| Compound | Space group | Method | Lattice thermal conductivity at 300 K from the Slack model [W/mK] |
|---|---|---|---|
| MnAlSb2O6 | P1 | Slack's formula on r2SCAN+rVV10's elastic constants | 2.5 |